Computed values

Mn3 Nb2 Ta1 (I4/mmm) by r²SCAN -> mean density of states in a window of roughly ±0.4 eV centred on EF 0.316 states/eV per atom